Crystal  Case  Theory  Remark  Result
gas-phase oxidative addition RhCp(CO) + H2O → RhHCp(OH)(CO)  -  transition-state theory with Eckart tunneling on ωB97M-V//ωB97X-D3(BJ)  this method missed its lab check on rates; may be far slower at low pressure  log10 of the reaction probability per collision (100 °C, high-pressure limit) -7.6; log10 of the reaction probability per collision (200 °C, high-pressure limit) -7.0; log10 of the reaction probability per collision (300 °C, high-pressure limit) -6.6; log10 of the reaction probability per collision (400 °C, high-pressure limit) -6.3
bare W(110) surface  reaction Hf(NO3)4 → HfN4O12* (with its ring open) at a full inhibitor layer of bis(dimethylamino)dimethylsilane (bound by SiMe2(NMe2)2 → SiC4H12N* + C2H6N*; 1.3 per nm²), less one molecule per cell,, 1.48 nm² periodic slab, gas held at 10 Pa  transition-state theory on rev-vdW-DF2//r2SCAN+rVV10  not checked against measurements; an upper limit; with estimated vibrations  log10 of the reaction probability per collision (250 °C) 0.0
a-SiO2 slab with 4.1 surface OH per nm²  reaction O-H* + HfCp(NMe2)3 → O-Hf(C5H5)(NMe2)2* + HNMe2 (HfCp(NMe2)3 = (cyclopentadienyl)tris(dimethylamido)hafnium) at a full inhibitor layer of trimethoxy(propyl)silane (bound by Si(nPr)(OMe)3 + H* → SiC5H13O2* + CH4O; 2.8 per nm²), 1.45 nm² periodic slab, gas held at 10 Pa  transition-state theory on r2SCAN+rVV10  not checked against measurements; a higher saddle may lie on the way; no saddle was found; one patch of a glass that a learned potential made; the products lie above the transition state; the slab has a lower form; with estimated vibrations  log10 of the reaction probability per collision (250 °C) -31.6
homogeneous gas-phase protolytic reaction between SnCl2 and HCOOH producing Sn(HCOO)Cl and HCl  -  transition-state theory with Eckart tunneling on ωB97M-V//ωB97X-D3(BJ)  this method missed its lab check on rates  log10 of the reaction probability per collision (100 °C, high-pressure limit) -5.4; log10 of the reaction probability per collision (200 °C, high-pressure limit) -5.3; log10 of the reaction probability per collision (300 °C, high-pressure limit) -5.2; log10 of the reaction probability per collision (400 °C, high-pressure limit) -5.1
gas-phase reaction CH3CH2SH + cyclo[NHSiH2NHSiH2] → CH3CH2SSiH2NHSiH2NH2  second reactant: a molecular model of a silazane ring of two Si; surface modeled: silicon nitride  transition-state theory with Eckart tunneling on ωB97M-V//ωB97X-D3(BJ)  not checked against measurements; a structure keeps a stray imaginary mode  log10 of the reaction probability per collision (100 °C, high-pressure limit) -18.7; log10 of the reaction probability per collision (200 °C, high-pressure limit) -16.2; log10 of the reaction probability per collision (300 °C, high-pressure limit) -14.5; log10 of the reaction probability per collision (400 °C, high-pressure limit) -13.2
gas-phase oxidative-addition pathway from Ir(CH2CHCH2)(CO)2 + HCl to IrH(CH2CHCH2)Cl(CO)2  -  transition-state theory with Eckart tunneling on ωB97M-V//ωB97X-D3(BJ)  this method missed its lab check on rates; may be far slower at low pressure  log10 of the reaction probability per collision (100 °C, high-pressure limit) -9.6; log10 of the reaction probability per collision (200 °C, high-pressure limit) -8.4; log10 of the reaction probability per collision (300 °C, high-pressure limit) -7.6; log10 of the reaction probability per collision (400 °C, high-pressure limit) -7.1
bare Mo(110) surface  reaction MoCl5 → MoCl4* + Cl* at a full inhibitor layer of tris(dimethylamino)(methyl)silane (bound by SiMe(NMe2)3 → SiC5H15N2* + C2H6N*; 1.3 per nm²), less one molecule per cell,, 1.54 nm² periodic slab, gas held at 10 Pa  transition-state theory on optB88-vdW//r2SCAN+rVV10  not checked against measurements; an upper limit; with estimated vibrations  log10 of the reaction probability per collision (400 °C) 0.0
hydroxylated monoclinic ZrO2(-111), with 4.5 bridging OH per nm²  reaction [C2H5O]* + HfCl4 → Cl* + [C2H5O]HfCl3* at a full inhibitor layer of ethanol (bound by EtOH + OH* → C2H5O* + H2O; 4.5 per nm²), 1.33 nm² cell, gas at 10 Pa  transition-state theory on ωB97M-V//r2SCAN+rVV10  not checked against measurements; from a constrained structure, not a true saddle; with estimated vibrations  log10 of the reaction probability per collision (250 °C) 0.0
pristine TiN(100)  reaction [C4H10O3P]* + Ru(tmm)(CO)3 → [C4H10O3P]Ru(tmm)(CO)2* + CO (Ru(tmm)(CO)3 = tricarbonyl(trimethylenemethane)ruthenium) at a full inhibitor layer of butylphosphonic acid (bound by BuPO3H2 → PC4H10O3* + ½ H2; 5.6 per nm²), 1.78 nm² periodic slab, gas held at 10 Pa  transition-state theory on r2SCAN+rVV10  not checked against measurements; from a constrained structure, not a true saddle; with estimated vibrations  log10 of the reaction probability per collision (250 °C) -92.1
gas-phase reaction Al(CH3CH(CH3)O)(CH3)2 + Si(OH)(OSiH3)3 → Al(OSi(OSiH3)3)(CH3CH(CH3)O)(CH3) + CH4  second reactant: a molecular model of a lone silanol; surface modeled: silica  transition-state theory with Eckart tunneling on ωB97M-V//ωB97X-D3(BJ)  not checked against measurements; overstated, as the saddle lies below the reactants  log10 of the reaction probability per collision (100 °C, high-pressure limit) -4.5; log10 of the reaction probability per collision (200 °C, high-pressure limit) -5.5; log10 of the reaction probability per collision (300 °C, high-pressure limit) -6.1; log10 of the reaction probability per collision (400 °C, high-pressure limit) -6.5
the gas-phase ligand exchange Nb(CH3)3Cl2 + AlH3 → NbH(CH3)2Cl2 + AlH2(CH3)  -  transition-state theory with Eckart tunneling on ωB97M-V//ωB97X-D3(BJ)  not checked against measurements; overstated, as the saddle lies below the reactants  log10 of the reaction probability per collision (100 °C, high-pressure limit) 0.0; log10 of the reaction probability per collision (200 °C, high-pressure limit) -0.1; log10 of the reaction probability per collision (300 °C, high-pressure limit) -0.4; log10 of the reaction probability per collision (400 °C, high-pressure limit) -0.9
amorphous TiO2 with 4.1 OH per nm²  reaction [C4H9S]* + MoO2Cl2 → Cl* + [C4H9S]MoO2Cl at a full inhibitor layer of butanethiol (bound by BuSH + OH* → C4H9S* + H2O; 2.7 per nm²), 1.46 nm² cell, gas at 10 Pa  transition-state theory on r2SCAN+rVV10  not checked against measurements; no saddle was found; one patch of a glass that a learned potential made; the products lie above the transition state; with estimated vibrations  log10 of the reaction probability per collision (400 °C) -0.1